Formula & Space group & Case & Functional & Remark & Result \\
\hline
gas-phase dissociation AlMe(NH2)2 → AlMe(NH2) + NH2 & - & - & CCSD(T)//ωB97X-D3(BJ) & not checked against measurements & bond dissociation energy at 0 K 4.63 eV \\
PdAl & P213 & jump of one host Pd atom into a neighboring Pd vacancy, 3 Å jump with fractional vector 0.2, -0.3, 0.5 & PBEsol & not checked against measurements & energy barrier 2.02 eV \\